Computed values

[HSE06 hybrid DFT] tetragonal ZrAu₂ (I4/mmm, #139), (1 0 0)-oriented surface, 7.1 Å film: WF = 4.04 eV
[HSEsol] Ti3Ru2Cu (P4/mmm), (101) surface, 8.7 Å film: WF = 3.59 eV
[r2SCAN meta-GGA] rhombohedral BiFeO3 (R3c), Ta substituting for Bi, 1 in 8 (remark: doubtful): substitution energy E_sub = -3.05 eV
[MS0] monoclinic Y₃Sc₂GaSe₆ (Cm, #8): volume per atom = 23.2 Å³ per atom
[HSEsol] tetragonal YScAgCu (P4mm, #99), (1 1 0)-oriented surface, 4.8 Å film: DOS within ~0.2 eV of E_F = 0.767 states/eV per atom
[r2SCAN meta-GGA] trigonal IrCu₂ (P-3m1, #164), Pd-for-Cu substitution (Pd_Cu), 1 in 18: DOS within ~0.4 eV of E_F = 0.682 states/eV per atom
[SevenNet-l3i5+D3(BJ) (machine-learned potential)] orthorhombic KSrBrI₂ (Cmcm, #63): arithmetic mean of the Voigt and Reuss shear moduli = 6.45 GPa, Hill-averaged Young's modulus = 17.12 GPa, Poisson's ratio ν_H in the Hill approximation = 0.327
[EAM (force field)] orthorhombic Ag₆CuPt₇ (Amm2, #38): volume per atom = 15.4 Å³ per atom